When Cs₂LuTa₂O₈ (P4/mmm, tetragonal) is calculated with SevenNet-0 (machine-learned potential), the C44 is 4.34 GPa and the Hill-averaged Poisson ratio is 0.332.
We ran MACE-MPA-0 (machine-learned potential) on ZrTaCSi (P4/mmm, tetragonal) and found that its C44 is 63.85 GPa, its Hill-averaged Poisson ratio is 0.257, its polycrystalline longitudinal sound velocity is 5.950 km s⁻¹, its polycrystalline shear wave velocity is 3.405 km s⁻¹ and its Debye temperature (elastic) is 455.6 K.
When ordered Ga₀.₁₂₅Al₀.₈₇₅ (P4/mmm, tetragonal) is calculated with PET-OMAD-S (machine-learned potential), the C44 is 33.84 GPa.
We ran MACE-MPA-0 (machine-learned potential) on Cr₃Fe₃Ga₂C₂ (P-4m2, tetragonal) and found that its C44 is 68.67 GPa.
We ran MACE-MPA-0 (machine-learned potential) on PbSi₄ (I-4m2, tetragonal) and found that its C44 is 28.50 GPa.
When VNb₅N₆ (P-6m2, hexagonal) is calculated with PET-OMat-S (machine-learned potential), the C44 is 135.7 GPa, the Hill-averaged Poisson ratio is 0.287, the polycrystalline longitudinal sound velocity is 8.195 km s⁻¹, the polycrystalline shear wave velocity is 4.482 km s⁻¹ and the Debye temperature (elastic) is 677.8 K.
We ran DFT (PBEsol) on Th₂SbO₂I (P4mm, tetragonal) and found that its C44 is 66.74 GPa, its Hill-averaged Poisson ratio is 0.214, its polycrystalline longitudinal sound velocity is 3.951 km s⁻¹, its polycrystalline shear wave velocity is 2.384 km s⁻¹ and its Debye temperature (elastic) is 282.6 K.
We ran PET-OMat-S (machine-learned potential) on Ba₂TiFeO₆ (P4/mmm, tetragonal) and found that its C44 is 101.5 GPa, its Hill-averaged Poisson ratio is 0.225, its polycrystalline longitudinal sound velocity is 6.391 km s⁻¹, its polycrystalline shear wave velocity is 3.806 km s⁻¹ and its Debye temperature (elastic) is 531.3 K.
We ran SevenNet-0 (machine-learned potential) on TiNbInC (P6₃mc, hexagonal) and found that its C44 is 45.74 GPa.
We ran DFT (PBEsol) on half-Heusler TaFeSb and found that its C44 is 80.90 GPa, its Hill-averaged Poisson ratio is 0.287, its polycrystalline longitudinal sound velocity is 5.243 km s⁻¹, its polycrystalline shear wave velocity is 2.865 km s⁻¹ and its Debye temperature (elastic) is 369.8 K.
When InF₃ (R-3c, rhombohedral) is calculated with DFT (PBEsol), the C44 is 35.45 GPa, the Hill-averaged Poisson ratio is 0.084, the polycrystalline longitudinal sound velocity is 3.056 km s⁻¹, the polycrystalline shear wave velocity is 2.059 km s⁻¹ and the Debye temperature (elastic) is 271.8 K.
When Al4P3N (P-43m) is calculated with DFT (PBE), the C44 is 73.89 GPa, the Hill-averaged Poisson ratio is 0.253, the Vickers hardness (empirical model) is 8.713 GPa, the polycrystalline longitudinal sound velocity is 8.332 km s⁻¹, the polycrystalline shear wave velocity is 4.793 km s⁻¹ and the Debye temperature (elastic) is 607.5 K.
When NbP (Fm-3m) is calculated with DFT (PBEsol), the C44 is 43.43 GPa, the Hill-averaged Poisson ratio is 0.305, the polycrystalline longitudinal sound velocity is 6.746 km s⁻¹, the polycrystalline shear wave velocity is 3.572 km s⁻¹ and the Debye temperature (elastic) is 473.5 K.
When PbMoO₂S (P4/mmm, tetragonal) is calculated with MACE-MPA-0 (machine-learned potential), the C44 is 27.40 GPa, the Hill-averaged Poisson ratio is 0.288, the polycrystalline longitudinal sound velocity is 4.980 km s⁻¹, the polycrystalline shear wave velocity is 2.718 km s⁻¹ and the Debye temperature (elastic) is 348.4 K.
When YScGa2N4 (R-3m) is calculated with PET-MAD-S 1.6 (machine-learned potential), the C44 is 102.8 GPa.
We ran PW91 on rock-salt ZrN and found that its C44 is 120.7 GPa. In experiments on ZrN (Fm-3m), the C44 is 138 GPa (rock salt).
We ran DFT (PBE) on TiN (Fm-3m) (on the lattice of ZrN) and found that its C44 is 122.0 GPa, its Hill-averaged Poisson ratio is 0.142, its polycrystalline longitudinal sound velocity is 6.537 km s⁻¹, its polycrystalline shear wave velocity is 4.223 km s⁻¹ and its Debye temperature (elastic) is 599.8 K. When unstrained TiN (cubic, Fm-3m) is measured, the Poisson's ratio is 0.19. When unstrained TiN (rock-salt (B1), Fm-3m) is measured, the Debye temperature is 636 K.
When Mo₆Cu₇ (R-3m, rhombohedral) is calculated with EAM (force field), the C44 is 51.63 GPa, the Hill-averaged Poisson ratio is 0.315, the polycrystalline longitudinal sound velocity is 5.182 km s⁻¹, the polycrystalline shear wave velocity is 2.694 km s⁻¹ and the Debye temperature (elastic) is 372.5 K.
We ran MACE-MPA-0 (machine-learned potential) on TaVC₂ (P4/mmm, tetragonal) and found that its C44 is 149.5 GPa, its Hill-averaged Poisson ratio is 0.258, its polycrystalline longitudinal sound velocity is 7.507 km s⁻¹, its polycrystalline shear wave velocity is 4.285 km s⁻¹ and its Debye temperature (elastic) is 653.8 K.
When Hf₃VCN₃ (I4mm, tetragonal) is calculated with MACE-MPA-0 (machine-learned potential), the C44 is 138.6 GPa, the Hill-averaged Poisson ratio is 0.252, the polycrystalline longitudinal sound velocity is 6.319 km s⁻¹, the polycrystalline shear wave velocity is 3.640 km s⁻¹ and the Debye temperature (elastic) is 536.3 K.
We ran DFT (PBEsol) on rock-salt LaS (Fm-3m) and found that its C44 is 23.58 GPa, its Hill-averaged Poisson ratio is 0.292, its polycrystalline longitudinal sound velocity is 5.065 km s⁻¹, its polycrystalline shear wave velocity is 2.743 km s⁻¹ and its Debye temperature (elastic) is 313.8 K. In the lab, LaS (Fm-3m) shows a Debye temperature of 276 K (NaCl type, calorimetric, from specific heat at helium temperatures).
When InScO₃ (R3, rhombohedral) is calculated with MACE-MPA-0 (machine-learned potential), the C44 is 49.15 GPa.
When NaLiHg (P-6m2, hexagonal) is calculated with SevenNet-0 (machine-learned potential), the C44 is 4.57 GPa, the Hill-averaged Poisson ratio is 0.288, the polycrystalline longitudinal sound velocity is 2.012 km s⁻¹, the polycrystalline shear wave velocity is 1.099 km s⁻¹ and the Debye temperature (elastic) is 125.5 K.
We ran SevenNet-l3i5 (machine-learned potential) on RuNi₃Si₈ (P4/mmm, tetragonal) and found that its C44 is 40.30 GPa.